DFT results

We ran PET-OMat-S (machine-learned potential) on the (11$\bar{2}$0) face of NiAs-type TiAs (9.0 Å film) and found that its surface energy is 1.26 J/m².
We ran MS2 on the (110) face of zinc-blende GaAs [F$\bar{4}$3m, cubic] (16.3 Å film) (remark: doubtful: it includes the strain energy of another functional's geometry) and found that its surface energy is 0.70 J/m². As measured, it has a surface energy of 0.76 J/m² ((110) face, fracture surface energy).
When the (101) face of TiV$_4$Si$_3$ [I4/mcm, tetragonal] (4.2 Å film) is calculated with GGA-PBE, the surface energy is 2.06 J/m².
We ran GGA-PBEsol on the (110) surface of B2 NiAl [Pm-3m] (10.1 Å film) and found that its surface energy is 1.81 J/m².
We ran GGA-PBE on the (100) face of ordered Hf$_{0.2}$Zr$_{0.8}$O$_2$ [I4/m, tetragonal] (8.0 Å film) (remark: doubtful: it includes the strain energy of another functional's geometry) and found that its surface energy is 2.65 J/m².
When the (010) surface of SrSnS3 [Pnma] (7.7 Å film) is calculated with GGA-PBEsol, the surface energy is 0.58 J/m².
When the (11$\bar{2}$0) face of CuPt-ordered InAs$_{0.5}$Sb$_{0.5}$ (4.5 Å film) is calculated with PET-MAD-S 1.6 (machine-learned potential), the surface energy is 0.42 J/m².
We ran GGA-PBEsol on the (001) face of rock-salt GaN (6.3 Å film) and found that its surface energy is 1.06 J/m².
When the (100) face of PtNiGeSi [Pmn2$_1$, orthorhombic] (5.2 Å film) is calculated with PET-OMat-S (machine-learned potential), the surface energy is 1.24 J/m².
When the (11$\bar{2}$0) face of InGaBP$_3$ [P3m1, trigonal] (3.7 Å film) is calculated with PW91 (remark: doubtful: it includes the strain energy of another functional's geometry), the surface energy is 0.28 J/m².
When the (010) face of ordered Ga$_{0.5}$Al$_{0.5}$N [Pmc2$_1$, orthorhombic] (5.5 Å film) is calculated with MACE-MPA-0 (machine-learned potential), the surface energy is 1.45 J/m².
We ran r²SCAN on the (11-20) surface of In5NAs4 [R3m] (6.3 Å film) (remark: doubtful: it includes the strain energy of another functional's geometry) and found that its surface energy is 0.52 J/m².
When the (010) face of Sc$_2$In$_2$AlN$_5$ [Imm2, orthorhombic] (4.5 Å film) is calculated with optB88-vdW (remark: doubtful: it includes the strain energy of another functional's geometry), the surface energy is 1.02 J/m².
We ran MACE-MPA-0 (machine-learned potential) on the (100) face of YNi$_2$Si$_2$ [I4/mmm, tetragonal] (5.9 Å film) and found that its surface energy is 1.68 J/m².
We ran GGA-PBEsol on the (100) surface of In3PAs2 [Imm2] (6.4 Å film) and found that its surface energy is 0.62 J/m².
We ran GGA-PBE on the (11-20) surface of Zn2SSe [R3m] (7.9 Å film) and found that its surface energy is 0.33 J/m².
When the (110) face of RuNiAl$_2$ [P4/mmm, tetragonal] (10.5 Å film) is calculated with SevenNet-l3i5 (machine-learned potential), the surface energy is 1.78 J/m².
When the (100) face of Co$_3$Cu [I4/mmm, tetragonal] (7.0 Å film) is calculated with MACE-MPA-0 (machine-learned potential), the surface energy is 2.12 J/m².
We ran GGA-PBEsol on the (001) face of Ni$_3$Ga$_4$ [C2/m, monoclinic] (9.1 Å film) and found that its surface energy is 1.34 J/m².
When the (11$\bar{2}$0) face of MgCdZn$_3$Se$_5$ [R3m, rhombohedral] (6.1 Å film) is calculated with PET-MAD-S 1.6 (machine-learned potential), the surface energy is 0.43 J/m².
We ran GGA-PBE on the (001) surface of CrSi [P213] (9.1 Å film) (remark: doubtful: it includes the strain energy of another functional's geometry) and found that its surface energy is 2.34 J/m².
When the (11$\bar{2}$0) face of C40 TaSi$_2$ (8.7 Å film) is calculated with LDA (remark: doubtful: it includes the strain energy of another functional's geometry), the surface energy is 2.39 J/m².
When the (111) face of fcc Cu (6.2 Å film) is calculated with SevenNet-l3i5 (machine-learned potential), the surface energy is 1.31 J/m². Experiment gives Cu (Fm-3m) a mean surface energy of 1.7 J/m² (approximate, solid-vapour).
When the (010) face of BaZn$_2$As$_2$ [Pnma, orthorhombic] (8.4 Å film) is calculated with revPBE+D3(BJ) (remark: doubtful: it includes the strain energy of another functional's geometry), the surface energy is 0.99 J/m².